Calculated properties

[GGA-PBEsol] trigonal HgCdSeTe (P3m1): formation energy = -0.3 eV/atom
[vdW-DF-cx] tetragonal Al5N3P2 (I4/mmm) (remark: doubtful: it includes the strain energy of another functional's geometry): formation energy = -0.6 eV/atom
[PET-MAD-S 1.6 (machine-learned potential)] orthorhombic CsKMg2BiSb (Aem2): formation energy = -0.7 eV/atom
[WC] tetragonal Sc2NiAl4Ge2 (I4/mmm) (remark: doubtful: it includes the strain energy of another functional's geometry): formation energy = -0.6 eV/atom
[GGA-PBEsol] rhombohedral TiHf3S6Se2 (R-3m): formation energy = -1.5 eV/atom
[RPA@r²SCAN] rhombohedral Ti2InC (R3m): formation energy = -0.7 eV/atom
[GGA-PBEsol] cubic NaAg3HfS4 (P-43m): formation energy = -0.8 eV/atom
[GGA-PBEsol] rock salt ZnS: formation energy = -0.5 eV/atom [observed: ZnS (β, F-43m): formation enthalpy = -203 kJ/mol]
[PET-OMat-S+D3(BJ) (machine-learned potential)] tetragonal Sc4In3N7 (I4/mmm), I4/mmm order with 38% unlike pairs: formation energy = -1.1 eV/atom
[r²SCAN-L] triclinic Li2HgGeS3Se (P1), P1 order with 50% unlike pairs (remark: doubtful: it includes the strain energy of another functional's geometry): formation energy = -0.8 eV/atom
[HSE06+D3(BJ)] orthorhombic C10H6As4Se4 (Fmmm): formation energy = 0.4 eV/atom
[SevenNet-0 (machine-learned potential)] hexagonal TiFeSb (P63mc) (remark: doubtful: it relaxed to a cell whose proportions differ from the given one's by over 8%): formation energy = -0.4 eV/atom